First-principles data

[PBE] Li2Be2SiS [P4mm, no. 99]: mass density = 1.870 g/cm^3, average nearest-neighbor distance ⟨dNN⟩ = 2.374 angstrom, cell length a = 3.664 angstrom, lattice constant c = 6.089 angstrom, Si-site bond length averaged over the 4 nearest neighbours = 2.221 angstrom
[PBEsol] Mn3NCl3 [Pm-3m]: mass density = 4.220 g/cm^3, average nearest-neighbor distance ⟨dNN⟩ = 2.412 angstrom, cell length a = 4.823 angstrom, Mn-site bond length averaged over the 6 nearest neighbours = 2.412 angstrom
[PBE] Co2GeSi [P4/mmm, no. 123]: mass density = 7.715 g/cm^3, average nearest-neighbor distance ⟨dNN⟩ = 2.440 angstrom, cell length a = 2.774 angstrom, lattice constant c = 6.114 angstrom, Co-site bond length averaged over the 13 nearest neighbours = 2.596 angstrom
[PBE] Cd4SSeTe2 [Pmm2, no. 25]: mass density = 6.623 g/cm^3, average nearest-neighbor distance ⟨dNN⟩ = 2.839 angstrom, cell length a = 4.095 angstrom, length of lattice vector b = 5.920 angstrom, lattice constant c = 8.438 angstrom, Cd-site bond length averaged over the 6 nearest neighbours = 2.951 angstrom
[r2SCAN] Sn6C5Ge [Pmm2, no. 25]: mass density = 6.566 g/cm^3, average nearest-neighbor distance ⟨dNN⟩ = 2.230 angstrom, cell length a = 3.663 angstrom, length of lattice vector b = 11.19 angstrom, lattice constant c = 5.216 angstrom, first-shell ⟨d⟩ at the Sn site = 2.217 angstrom
[PBE] MoSb [P-6m2, no. 187]: mass density = 9.052 g/cm^3, average nearest-neighbor distance ⟨dNN⟩ = 2.741 angstrom, cell length a = 3.577 angstrom, lattice constant c = 3.604 angstrom, Sb-site bond length averaged over the 6 nearest neighbours = 2.741 angstrom
[r2SCAN] NiSc [Pm-3m, no. 221], -3% biaxial strain in the (001) plane: mass density = 5.690 g/cm^3, average nearest-neighbor distance ⟨dNN⟩ = 2.700 angstrom, minimum first-shell distance around Sc = 2.700 angstrom, longest center-to-vertex distance in the Sc coordination polyhedron = 2.700 angstrom, strain along the (001) plane normal = 2.791 %
[PBE] NiAg3 [Pm-3m]: mass density = 9.905 g/cm^3, average nearest-neighbor distance ⟨dNN⟩ = 2.830 angstrom, cell length a = 4.002 angstrom, Ni-site bond length averaged over the 12 nearest neighbours = 2.830 angstrom